## CsSbTe4Tl2 (space group I-42m)
r2SCAN+rVV10 results
net magnetic moment μ: 0.00 μB per atom

## La2O2Se (space group P2_1/m)
DFT (PBE) results
enthalpy of formation: -3.09 eV/atom

## CsFe2P2 (space group I4/mmm)
r2SCAN meta-GGA results
ρ_calc: 4.62 g/cm^3
decomposition energy (negative if stable): -49 meV per atom
crystal binding energy relative to isolated atoms: 3.85 eV/atom

## AsCd3I3 (space group Pm)
HSE06 hybrid DFT results
computed lowest direct bandgap: 1.85 eV

## NaSiBS4 (space group I-4)
r2SCAN meta-GGA results
computed lowest direct bandgap: 4.02 eV

## CsCuMnF6 (space group C2/c)
r2SCAN+U results
ρ_calc: 4.32 g/cm^3
decomposition energy (negative if stable): -7 meV per atom

## Ba2Cd3Al (space group Cm)
r2SCAN+rVV10 results
enthalpy of formation: -0.34 eV/atom

## F3KLi2 (space group Cmc2_1)
a learned potential, harmonic, on a structure that the potential relaxed and DFT didn't results
lowest Γ-point optical phonon frequency from a machine-learned potential (negative if imaginary): 80 cm⁻¹
highest Γ-point phonon frequency without LO-TO splitting (machine-learning potential): 572 cm⁻¹
minimum phonon frequency over cell-doubling q-points with a machine-learned interatomic potential (negative values denote imaginary frequencies): -38 cm⁻¹
largest imaginary phonon frequency from a machine-learning potential (given as negative, 0 if none): -38 cm⁻¹
highest phonon frequency from a machine-learned interatomic potential: 638 cm⁻¹